First-principles data

* wurtzite BeO (P63mc), on the r2SCAN structure: G0W0 from r²SCAN calculated direct gap Eg^dir 11.20 eV [experimental value: band gap 10.59 eV (wurtzite)]
* RbTiO(AsO₄) (rubidium titanyl arsenate) (Pna2₁, no. 33): HSEsol calculated direct gap Eg^dir 4.97 eV